WSe2, doped with 10^20.65 cm⁻³ Ta, grown at 1100 °C with anion share 0.75; VASP (PBEsol); log10 of the hole concentration in cm⁻³: 20.65; E_A − E_V: 0.0789 eV; log10 of the solubility limit in cm⁻³: 21.13; supersaturation Δμ: -0.334 eV
crystal of GaAs grown at anion share 0.5 and a temperature of 850 °C, with beryllium doping of 10^18.5 per cm³; HSE (33% exact exchange) defect energies with PBEsol corrections in mass action; log10 of the hole concentration in cm⁻³: 18.50